When GeMo3 (Pm-3n) is measured, the resistivity is 33.5 μΩ cm. According to GGA-PBEsol, A15 GeMo3 [No. 223] has a resistivity at 300 K of 15.0 μΩ cm.
According to GGA-PBEsol, NiAs-type RhTe has a resistivity at 300 K of 22.3 μΩ cm.
As measured, ReO3 (Pm-3m) has a resistivity of 10 μΩ cm (300 K). At the r²SCAN level, cubic ReO3 [Pm-3m] shows a resistivity at 300 K of 5.7 μΩ cm.
In experiments on CZr (Fm-3m), the resistivity is 42 μΩ cm (298 K). At the GGA-PBEsol level, B1 CZr shows a resistivity at 300 K of 16.1 μΩ cm.
At the GGA-PBEsol level, cubic SY [No. 225] (keeping the YSe lattice) (remark: doubtful) shows a resistivity at 300 K of 77.8 μΩ cm.
At the GGA-PBEsol level, trigonal NiRhRu2 [No. 156] shows a resistivity at 300 K of 12.0 μΩ cm.
According to r²SCAN, A15 Nb3Os [Pm-3n] has a resistivity at 300 K of 24.7 μΩ cm.
At the GGA-PBEsol level, TiNb2 [P-3m1] (on the lattice of TiW2) shows a resistivity at 300 K of 40.3 μΩ cm.